Computed values

| crystal | symmetry | case | functional | WF [eV] |
|---|---|---|---|---|
| Cs2Au6Br | P-3 | (11-26)-oriented surface | r²SCAN+rVV10 | 3.3 |
| Ti2GaN MAX phase | - | (10-12)-oriented surface | PBEsol | 3.6 |
| NaMgPb | P4/nmm | (001)-oriented surface | r2SCAN | 3.1 |
| Ba5Sn3 | I4/mcm | (102) surface | r2SCAN | 2.5 |